At the HSEsol level, Cd6S6Se3TeZn4 (#1) (remark: doubtful: it includes the strain energy of another functional's geometry) shows an alloy formation enthalpy from the Cm parent compounds Cd3Zn2S3Se2 and Cd3Zn2S3Te2 of 0.331 meV/atom.

According to DFT (PBE), Cd6S6SeTe3Zn4 (#1) (remark: doubtful: it includes the strain energy of another functional's geometry) has an alloy formation enthalpy from the Cm parent compounds Cd3Zn2S3Se2 and Cd3Zn2S3Te2 of 0.770 meV/atom.

According to DFT (PBE), Cd3S3SeTeZn2 (#1) (remark: doubtful: it includes the strain energy of another functional's geometry) has an alloy formation enthalpy from the Cm parent compounds Cd3Zn2S3Se2 and Cd3Zn2S3Te2 of 2.667 meV/atom.